First-principles data

With transition-state theory on rev-vdW-DF2//r2SCAN+rVV10, we obtain for the reaction O-H* + Hf(OiPr)4 → O-Hf(OiPr)3* + iPrOH (Hf(OiPr)4 = tetraisopropoxohafnium) at a full inhibitor layer of bis(dimethylamino)dimethylsilane (bound by SiMe2(NMe2)2 + H* → SiC4H12N* + C2H7N; 2.1 per nm²), less one molecule per cell, on amorphous SiO2 with 4.1 OH per nm² (1.45 nm² cell, gas at 10 Pa) (remark: not checked against measurements; an unconfirmed saddle; crowded by its periodic images; one patch of a glass that a learned potential made; the reference layer relaxed to a lower form; the separated products may be too high; the slab has a lower form; with estimated vibrations) a log10 of the net rate per site in s⁻¹ at 150 °C, ignoring competing reactions of 3.9, a log10 of the net rate per site in s⁻¹ at 250 °C, ignoring competing reactions of 2.6 and a log10 of the net rate per site in s⁻¹ at 350 °C, ignoring competing reactions of 1.5.
Calculations on Si at the (10-12)[1-210] symmetric tilt grain boundary in hcp Ru (substituting for Ru 1.3 Å from the boundary plane, one solute atom per 0.69 nm²) with r2SCAN (remark: this method missed its lab check) yield an energy of the segregated solute minus that of the solute on a substitutional site in bulk Ru of -0.20 eV.
With r2SCAN+rVV10, we obtain for a Cl atom (in Cl2HSi; bonded to Si) of reacted SiHCl3 (split into Cl2HSi (on O and Zn) and Cl (on Ga)) on bare a-InGaZnO4 surface (areal coverage of 0.86 per square nanometer) (remark: one small patch, and a learned potential made the glass; other products may be lower) a d(Cl–Si) of 2.02 angstrom and a height along the surface normal, measured from the adsorbate-free slab's topmost heavy atom of 0.8 angstrom.
With PBEsol at r2SCAN's lattice, we obtain for N on Si's site next to interstitial F in diamond cubic Si in Fd-3m (charge 0, C1 but nearly Cs symmetry, local vibrational mode: the highest of 3, mainly a stretch of Si-F) a harmonic wavenumber for a supercell of 64 lattice sites with single-k-point sampling of 791 1/cm.